Calculated properties

- α-quartz SiO2(10-10) with 7.6 vicinal silanols per nm², C atom (in C3H9Si; bonded to 3 H and Si; one of 3 alike) of the adsorbed product of the step O-H* + SiMe3(NMe2) → O-SiMe3* + HNMe2, at a coverage of 0.76/nm²: PBEsol ΔSCF on r2SCAN+rVV10 geometries (remark: not checked against measurements; the product may have lower forms) core-level C 1s binding-energy shift (relative to C bonded to 3 H and Si in gaseous SiMe3(NMe2)) -0.25 eV